hexagonal Cu1 Ni1 (space group P-6m2, No. 187) (at a pressure of 7.5 GPa) was studied in PBEsol (remark: doubtful), where its density of states within about 0.2 eV of the Fermi energy equals 0.846 states/eV per atom and its maximum spin magnetic moment on a single atom equals 0.007 Bohr magnetons.
Within r2SCAN, tetragonal Al1 O6 Sc1 Ti2 (space group P4/mmm, No. 123) is found to have a density of states within about 0.2 eV of the Fermi energy of 0.461 states/eV per atom, a spin polarization near EF of 100 % and a maximum spin magnetic moment on a single atom of 1.041 Bohr magnetons.